formula; space group; case; theory; remark; result
short-circuited TaN(111)/Hf0.5Zr0.5O2(001)/TaN(111) capacitor with Ta-terminated electrodes and monoclinic P21/c Hf0.5Zr0.5O2; -; 8 cation planes thick, ordered alloy, clamped to the polar phase's lattice, twofold axis a along the polar phase's long axis, rock-salt TaN strained to fit the film, abrupt single-domain model, at the wider of its two interfaces; r²SCAN+rVV10; "not checked against measurements; the film reconstructed here"; "distance from the film's outermost cations to the electrode's first plane 2.60 Å; buckling of the electrode's first plane 0.44 Å; Bader charge of the nearer half of the electrode 3.79 e/nm²; mean Bader charge of the film's outermost O -1.34 e; greatest height of the film's O beyond its outermost cations 1.39 Å"
β-Si3N4 (0001) facet functionalized with NH2 at 6.0/nm² and NH at 6.0/nm²; -; "O atom (in a molecule with no bond to the surface; bonded to C and Si; accepting an H bond from N; one of 3 alike) of intact adsorbed SiPh(OMe)3, adsorbate coverage of 0.67 per nm²"; r²SCAN ΔSCF on r²SCAN+rVV10 geometries; its lab check passed, but had no case like this; core-level O 1s binding energy (from the vacuum level of the adsorbate-free surface, calibrated to one measured line) 537.04 eV
shorted Hf0.5Zr0.5O2-based FeCAP (Pca21 phase, (111) orientation) with Pt(111) electrodes; -; 6 cation planes thick, ordered alloy, fcc Pt strained to fit the film, abrupt single-domain model, polarization counted from cubic fluorite, with 1/2 O added and 1/2 H added for each outermost cation at its top interface, polarized toward the top interface, at the interface that the polarization points away from; r²SCAN+rVV10; "not checked against measurements; an electrode reconstructed"; "areal density of contacts from the film's Zr to the electrode's Pt 11.0 per nm²; shortest length of contacts from the film's Zr to the electrode's Pt 3.14 Å; mean length of contacts from the film's Zr to the electrode's Pt 3.44 Å"
Se2Cl2 (solid); -; P21/c molecular crystal with 4 formula units in the primitive unit cell; r²SCAN+rVV10//rev-vdW-DF2; "the same calculation in rev-vdW-DF2 missed its lab check on differences between like compounds; melting and decomposition are ignored; the crystal's bond lengths may be wrong, to judge by measurements"; "log10 of the vapor pressure in Pa (-25 °C) 0.7; log10 of the vapor pressure in Pa (25 °C) 3.0; log10 of the vapor pressure in Pa (75 °C) 4.7; sublimation temperature at a vapor pressure of 1 Torr 276 K"
rhombohedral YOF; -; cobalt on the yttrium site (CoY); r2SCAN; -; "Bader charge of the Co atom (defect charge +1) 1.75 e; Bader charge of the Co atom (defect charge 0) 1.62 e; Bader charge of the Co atom (defect charge -1) 1.35 e; Bader charge of the Co atom (defect charge -2) 0.76 e; Bader charge of the Co atom (defect charge -3) 0.31 e"
HfZrO4; Pc; nitrogen on the oxygen site (NO), O site, CN = 2 Hf + 2 Zr, ⟨d⟩ = 2.19 Å, M = 1 μB (q = 0) and 0 μB (q = -1), metastable geometry for q = 0; DD-r²SCAN; one charge is never the lowest (negative U); "mass-weighted displacement ΔQ between the charge states (0/-1) 2.99 amu^½ Å; largest displacement of an atom between the charge states (0/-1) 0.12 Å"
ferroelectric orthorhombic HfO2; -; scandium on the hafnium site paired with tantalum on the hafnium site (ScHf–TaHf), charge +1, spin 1/2, about C1 symmetry, nucleus: O with 3 Hf at 2.04 to 2.15 Å, 2.75 Å from the atom with the most spin; PBEsol on HSE06 geometries; the electron may be partly the host's own; "isotropic ¹⁷O hyperfine coupling a -3.38 MHz; axial ¹⁷O hyperfine coupling b (A∥ = a + 2b) -4.76 MHz; quadrupole coupling eQVzz/h of ¹⁷O 1.98 MHz; net spin on the atom (in its Voronoi cell) 0.029 electrons"
Pt(111)-electrode/monoclinic HfO2(010)/Pt(111)-electrode structure; -; "Hf atom (bonded to 5 O at 1.99 to 2.25 Å, 1 F at 2.11 Å and 1 Pt at 3.20 Å; bonded to the added F; 3.0 Å into the monoclinic HfO2(010) from the electrode's outer plane) at F on O's site (2.4 Å into the monoclinic HfO2(010) from the electrode's outer plane) in a stack"; PBEsol ΔSCF on r²SCAN geometries; "atoms' shifts narrowly missed their lab check; one small model of the interface; the oxide's binding energies are probably too high"; difference of the Hf 4f binding energy from that of gaseous HfF4 (the solid's counted from the Fermi level, and the gas's from the vacuum level) -8.79 eV